DFT results

* dissociation of adsorbed SiH₂I into adsorbed SiH₂ and I on the Ni/Si-terminated NiSi(111) surface: rev-vdW-DF2 (remark: not checked against measurements) Δ_rE for separately adsorbed species -0.55 eV